DFT results

HfZrSSe3 (Cm) was studied in SCAN (remark: doubtful: it includes the strain energy of another functional's geometry), where its ΔH_f equals -1.58 eV atom⁻¹.
The (001) surface plane of Pd₂Au₈Ag (C2/m, no. 12) (12.3 Å film) was studied in GGA-PBEsol, where its density of states N(E) averaged over approximately E_F ± 0.2 eV equals 0.346 states/eV per atom.
Within optPBE-vdW, H substituting for C (next to 5 Ti and 1 Zr) in TiZrCN (P4mm) (1 in 8) is found to have a substitution energy of 0.84 eV.
Within GGA-PBEsol, a (101)-cut slab of Sr₂BiF₂ (about 8 Å thick (on the ordered crystal's own axes), with Cl for the outermost F) is found to have an E_vac − E_F of 2.89 eV.
The neutral K vacancy (5-fold site) in K₄ThO₄ (C2/m, no. 12) (27-atom cell) was studied in r2SCAN+rVV10, where its total spin magnetic moment of the cell equals 1 μ_B and its maximum spin magnetic moment on a single atom equals 0.179 μ_B.
Br incorporated on the S sublattice (site 2 of 7) in Nb₂Mo₂S₇Se (Pm, no. 6) (1 in 14) was studied in LDA, where its density of states N(E) averaged over approximately E_F ± 0.4 eV equals 0.455 states/eV per atom.
A neutral Al interstitial in Ga4Al3As7 (R3) (42-atom cell, from the pure elements) was studied in GGA-PBEsol (remark: doubtful), where its defect formation energy equals 2.81 eV.
Within optB88-vdW, neutral antisite Zr on the Pb sublattice in Tl₂PbZrS₄ (C2/c, no. 15) (32-atom cell, from the pure elements) (remark: doubtful: it includes the strain energy of another functional's geometry) is found to have a defect formation energy of -1.09 eV.
Within HSE, Cu₂NiO₃ (Pmmn, no. 59) (remark: not the ground state; doubtful: it includes the strain energy of another functional's geometry) is found to have a ΔH_f of -0.89 eV atom⁻¹.
Within GGA-PBEsol, Ca₂SCl₂ (R-3m, no. 166) is found to have an electron effective mass m* of 0.84 m0.
Within BEEF-vdW, the (100) surface plane of MgCd₂SSe₂ (Cmc2₁, no. 36) (18.9 Å film) (remark: doubtful: it includes the strain energy of another functional's geometry) is found to have an E_surf of 0.33 J m⁻².
Within MS2, a 2D sheet of HfSn₂Se₆ (P-31m, no. 162) (1 layer) is found to have an electron affinity χ of 5.64 eV.
The (100) surface plane of ScNbSi (I4/mmm, no. 139) (7.7 Å film) was studied in mBEEF (remark: doubtful: it includes the strain energy of another functional's geometry), where its E_surf equals 1.93 J m⁻².
Ni2CuIn2 (P-3m1) was studied in PET-OMat-S (machine-learned potential), where its average volume per atom equals 16.2 A^3/atom.
Within r²SCAN, the neutral Al vacancy in Ti₆Al₂N (Fm-3m, no. 225) (36-atom cell, from the pure elements) is found to have a defect formation energy of 3.98 eV.
Within r²SCAN, the neutral Ge vacancy (next to 6 Ge, 2 Nb, 3 Si and 3 Ti) in TiSiNbGe₃ (C2, no. 5) (36-atom cell) is found to have a density of states N(E) averaged over approximately E_F ± 0.4 eV of 0.334 states/eV per atom.